First-principles data

With PET-MAD-S 1.6 (machine-learned potential), we obtain for MgIn2 [C2/c] (remark: doubtful) a formation energy of -0.08 eV per atom.